DFT results

[GGA-PBEsol] Cs3RbClI3 (space group R-3m), +1% biaxial strain in the (10-10) plane: computed smallest direct gap = 3.651 eV
[PBE+U] K2LiSb (space group Cmcm): conduction-band effective mass = 0.16 m_0
[rVV10] GeBi3SbTe7 (space group P3m1): ΔH_f = -0.2 eV per atom
[r²SCAN] TiTaC2 (space group P2/m), -1.5% uniaxial strain along [001]: volume per atom = 11 Å3/atom